| compound | case | functional | C_Q(¹¹⁵In) [MHz] | η | Voronoi atomic spin population ρ [electrons] | s-projected spin magnetization within the atom's PAW sphere [electrons] | p-projected spin magnetization within the atom's PAW sphere [electrons] | integrated d spin density inside the atomic PAW sphere [electrons] |
|---|---|---|---|---|---|---|---|---|
| cubic indium sesquioxide | osmium incorporated on the indium sublattice (Os_In), charge +2, spin 3/2, on the In site with 6 O at a mean 2.18 Å, about S6 symmetry, nucleus: In with 6 O at 2.10 to 2.33 Å, 3.37 Å from the atom with the most spin, mean of 6 alike | HSE06 | 178 | 0.88 | 0.012 | 0.006 | 0.006 | 0.002 |